Computed values

We ran HSE06 hybrid DFT on Bi3AsTe3 in P21/m, monoclinic and found that its calculated band gap Eg is 0.38 eV.
We ran r2SCAN meta-GGA on Sc2CoSi2 in C2/m, monoclinic and found that its bulk modulus K is 121 GPa.